Simulation summary

| formula | case | theory | remark | result |
|---|---|---|---|---|
| Si dangling bond with three N back-bonds and added SH near the Si3N4 interface on the polar faces of GaN | a-Si3N4/GaN(000-1) N-face, interface 2, 1.0 Å into the a-Si3N4 | HSE06 | one site in one model; the site was built around H, so may be tight; a lower structure may be missing; the passivant also bonds to other atoms; a nearby site is lower; a lower state of another sort isn't counted; not checked against measurements | dissociation energy into the defect plus a free SH radical (positive if bound), charge 0 conserved 2.73 eV; SH binding energy (positive = bound), free-radical reference, Fermi level at the bottom of the GaN conduction band 2.73 eV |
| Si dangling bond (backed by three O) with added SH near the interface of SiO2 on Si0.75Ge0.25(001) strained to Si | z = 3.6 Å into amorphous SiO2, with z = 0 at interface 2 | HISS | one site in one model; the site was built around H, so may be tight; a lower structure may be missing; its depth differs with its charge; not checked against measurements | dissociation energy into the defect plus a free SH radical (positive if bound), charge 0 conserved 4.01 eV; ΔEb (positive if bound) relative to a free SH radical for EF = E_VBM(Si0.75Ge0.25) 4.00 eV; Eb (>0 bound, free SH radical reference) at midgap EF of Si0.75Ge0.25 4.01 eV; SH binding energy (positive = bound), free-radical reference, Fermi level at the bottom of the Si0.75Ge0.25 conduction band 4.01 eV |
| Ga dangling bond (backed by two As and one O) with added SH near the interface of Al2O3 on Ga-terminated GaAs(001) | 0.7 Å into the GaAs from interface 1, its upper cation-terminated (001) face against Al2O3 | HISS | one site in one model; the site was built around H, so may be tight; a lower structure may be missing; the passivant also bonds to other atoms; not checked against measurements | dissociation energy into the defect plus a free SH radical (positive if bound), charge 0 conserved 2.95 eV; ΔEb (positive if bound) relative to a free SH radical for EF = E_VBM(GaAs) 1.55 eV; Eb (>0 bound, free SH radical reference) at midgap EF of GaAs 2.36 eV; SH binding energy (positive = bound), free-radical reference, Fermi level at the bottom of the GaAs conduction band 2.59 eV |
| Si dangling bond (backed by three O) with added SH near the interface of SiO2 on Si(110) | z = 4.3 Å into amorphous SiO2, with z = 0 at interface 2 | HSE06 | one site in one model; the site was built around H, so may be tight; a lower structure may be missing; not checked against measurements | dissociation energy into the defect plus a free SH radical (positive if bound), charge 0 conserved 3.63 eV; binding energy of SH (positive for bound) referenced to the free SH radical, EF at the valence-band maximum of Si 2.78 eV; binding energy of SH relative to the free radical (positive = bound), Fermi energy at the Si gap centre 3.34 eV; SH-radical binding energy, positive if bound, Fermi level at the conduction-band bottom of Si 3.63 eV |